Calculated properties

Crystal, Symmetry, System, Functional, Remark, Result
Mg3TaSe4, Cmmm, -, GGA-PBEsol, -, density of states N(E) averaged over approximately EF ± 0.2 eV 0.489 states/eV per atom
Mg1 O1 Sc2, No. 166, -, r2SCAN meta-GGA, -, density of states N(E) averaged over approximately EF ± 0.2 eV 0.600 states/eV per atom; Fermi-surface average of vF 2.926 10⁵ m/s; Hill shear modulus 43.00 GPa; E_Hill 109.7 GPa; elastic constant C11 180.6 GPa; elastic constant C12 34.38 GPa
Ca2 Hf1 Ir4 Sc3, No. 21, -, GGA-PBEsol, -, density of states N(E) averaged over approximately EF ± 0.2 eV 0.442 states/eV per atom
Cr1 Cs2 F2 I4, No. 139, -, r2SCAN meta-GGA, -, density of states N(E) averaged over approximately EF ± 0.2 eV 1.022 states/eV per atom; DOS spin polarization near EF 64.73 %; highest spin magnetic moment among all atomic sites 2.867 μ_B
Ge1 Mn1 Mo1 V1, No. 216, -, SOGGA, not the ground state, density of states N(E) averaged over approximately EF ± 0.2 eV 0.884 states/eV per atom; Fermi-surface average of vF 2.745 10⁵ m/s; DOS spin polarization near EF 0.51 %; Hill shear modulus 69.12 GPa; E_Hill 186.7 GPa; elastic constant C11 266.4 GPa
Y3NiZn2Al3, P-62m, -, GGA-PBEsol, -, density of states N(E) averaged over approximately EF ± 0.2 eV 0.701 states/eV per atom
Ge1 In1 P1, No. 186, -1.5% biaxial strain in the (11-20) plane, WC, -, density of states N(E) averaged over approximately EF ± 0.2 eV 0.413 states/eV per atom
Cu1 In3 La3 Pt2, No. 189, +4.5% shear strain between [0001] and [1-100], GGA-PBEsol, -, density of states N(E) averaged over approximately EF ± 0.2 eV 0.618 states/eV per atom; strain energy 7.331 meV/atom; tangential stress 2.276 GPa
CaMgPd2Si2, P-3m1, -, GGA-PBEsol, -, density of states N(E) averaged over approximately EF ± 0.2 eV 0.422 states/eV per atom
Co4 Ir1 Ti1, No. 216, -, GGA-PBEsol, -, density of states N(E) averaged over approximately EF ± 0.2 eV 1.228 states/eV per atom; DOS spin polarization near EF -58.63 %; Hill shear modulus 106.2 GPa; E_Hill 278.2 GPa; elastic constant C11 373.7 GPa; elastic constant C12 179.9 GPa
Cr1 Ga2 Ti2, No. 127, -, r2SCAN meta-GGA, -, density of states N(E) averaged over approximately EF ± 0.2 eV 0.777 states/eV per atom; DOS spin polarization near EF -35.09 %; highest spin magnetic moment among all atomic sites 3.307 μ_B
Ca1 Cu1 O2, No. 65, +1.5% biaxial strain in the (010) plane, r2SCAN meta-GGA, -, density of states N(E) averaged over approximately EF ± 0.2 eV 0.273 states/eV per atom; strain energy 4.622 meV/atom; ⟨σ∥⟩ (tension positive) 4.119 GPa
CsTcF6, R-3m, -, GGA-PBEsol, -, density of states N(E) averaged over approximately EF ± 0.2 eV 1.945 states/eV per atom
Au1 Nb6 Ti1, No. 38, -, r2SCAN meta-GGA, -, density of states N(E) averaged over approximately EF ± 0.2 eV 0.832 states/eV per atom
ordered AsSbSe1.5Te1.5, No. 6, -, r2SCAN+rVV10, -, density of states N(E) averaged over approximately EF ± 0.2 eV 0.120 states/eV per atom
Co1 Mo1 Ti1, No. 156, on the lattice of WMoCo, GGA-PBEsol, -, density of states N(E) averaged over approximately EF ± 0.2 eV 1.278 states/eV per atom; Fermi-surface average of vF 2.483 10⁵ m/s; DOS spin polarization near EF -12.21 %; highest spin magnetic moment among all atomic sites 0.727 μ_B
B4 Ta1 W2, No. 71, -, DFT-LDA, -, density of states N(E) averaged over approximately EF ± 0.2 eV 0.298 states/eV per atom
Mo2 V3, No. 166, +3% uniaxial strain along [11-20], vdW-DF-cx, -, density of states N(E) averaged over approximately EF ± 0.2 eV 0.945 states/eV per atom
Co2 Ta1 Ti1, No. 123, -3% uniaxial strain along [001], GGA-PBEsol, -, "density of states N(E) averaged over approximately EF ± 0.2 eV 1.301 states/eV per atom; Fermi-surface average of vF 3.169 10⁵ m/s; strain energy 2.036 meV/atom; σ (uniaxial, tension positive) -2.388 GPa"
hexagonal ZrRuAs, -, -, AM05, -, density of states N(E) averaged over approximately EF ± 0.2 eV 0.642 states/eV per atom
A15 Nb3Ge, No. 223, -, HSE06 hybrid DFT, -, density of states N(E) averaged over approximately EF ± 0.2 eV 0.929 states/eV per atom
F2 Pt1 S2, No. 12, -, rev-vdW-DF2, -, density of states N(E) averaged over approximately EF ± 0.2 eV 0.469 states/eV per atom
Cr1 F2 Mn1 O2, No. 65, -, DFT-LDA, -, density of states N(E) averaged over approximately EF ± 0.2 eV 0.313 states/eV per atom; DOS spin polarization near EF 100 %; highest spin magnetic moment among all atomic sites 4.048 μ_B
NaMg5, P6/mmm, on the lattice of SrMg5, LDA+U, -, density of states N(E) averaged over approximately EF ± 0.2 eV 0.435 states/eV per atom
Nb3 Ta4 W1, No. 123, -, r2SCAN-L, -, density of states N(E) averaged over approximately EF ± 0.2 eV 1.293 states/eV per atom
Co2 Er1 Zr1, No. 225, "+3% biaxial strain in the (110) plane, other dimensions held", r2SCAN meta-GGA, -, density of states N(E) averaged over approximately EF ± 0.2 eV 0.440 states/eV per atom; Fermi-surface average of vF 5.163 10⁵ m/s; DOS spin polarization near EF 34.96 %; highest spin magnetic moment among all atomic sites 2.672 μ_B
BaNiGa2, Cmcm, -, r2SCAN meta-GGA, -, density of states N(E) averaged over approximately EF ± 0.2 eV 0.563 states/eV per atom
Y2FeAu, P4/mmm, -, r2SCAN meta-GGA, doubtful, density of states N(E) averaged over approximately EF ± 0.2 eV 0.888 states/eV per atom; Fermi-surface average of vF 3.787 10⁵ m/s; highest spin magnetic moment among all atomic sites 2.671 μ_B; M_orb for the most magnetic atomic species 0.034 μ_B
Al3 Co4 Ni1, No. 99, +2.25% shear strain between [001] and [100], r2SCAN meta-GGA, -, density of states N(E) averaged over approximately EF ± 0.2 eV 0.468 states/eV per atom; DOS spin polarization near EF -26.30 %; highest spin magnetic moment among all atomic sites 2.038 μ_B
AgCu2Ga5, Cm, -, HSE06 hybrid DFT, -, density of states N(E) averaged over approximately EF ± 0.2 eV 0.248 states/eV per atom
Ag1 Au2 Cu2 In1, No. 156, -, GGA-PBEsol, -, density of states N(E) averaged over approximately EF ± 0.2 eV 0.292 states/eV per atom
Bi1 Fe2 O6 Sc1, No. 146, spins ferromagnetic, GGA-PBEsol, -, density of states N(E) averaged over approximately EF ± 0.2 eV 0.498 states/eV per atom; DOS spin polarization near EF -99.81 %; highest spin magnetic moment among all atomic sites 3.338 μ_B